Simulation summary

compound & symmetry & case & functional & remark & result \\
\hline
ordered WSe1.5S0.5 & - & sheet & HSE06@PBE & doubtful & electron affinity χ 3.11 eV \\
orthorhombic CoRu5Mo2 & Amm2, orthorhombic & under biaxial strain of +1% in the (010) plane & DFT-PBE & - & electronic density of states near the Fermi level (within about 0.2 eV) 0.912 states/eV per atom; strain energy E_s 4.624 meV/atom; direction-averaged in-plane stress σ_ip (positive for tension) 5.548 GPa \\
hexagonal B2NP & P-6m2, hexagonal & under 4.5 GPa & vdW-DF & - & V/N 12.6 Å3/atom \\
tetragonal HfGeSi2O8 & I-4m2, tetragonal & under biaxial strain of -2% in the (001) plane & PBE0 & - & theoretical minimum direct energy gap 4.254 eV \\